Simulation summary

| formula | system | functional | remark | absolute IR intensity A per cell (E-field perpendicular to the surface) [km/mol] |
|---|---|---|---|---|
| α-cristobalite SiO2(101) with 4.9 single silanols per nm² | band of the bend of OH bonded to Si (mixed with the Si-O stretch of OH bonded to Si; motion of the slab's own bonds; the 3rd highest in wavenumber of 3 such; one mode per cell) at the reacting site after the step Hf-O-H* + ZnEt2 → Hf-O-ZnEt* + C2H6 (earlier: HfCl4 binds at O-H and loses Cl as HCl, then H2O replaces the grafted group's Cl with OH, releasing HCl (three times)), 1.6 nm² cell | DFT-PBEsol | not checked against measurements; another conformer than in r2SCAN+rVV10; the product may have lower forms | 67 |